[DD-r2SCANH with spin-orbit coupling] SrBi2O6 in P-31m: calculated bandgap energy = 4.0 eV [experiment: optical gap 2.0 eV (diffuse reflectance)]
[r2SCAN meta-GGA] HfRhSi in Pnma, (210) face: specific surface energy = 2.1 J/m2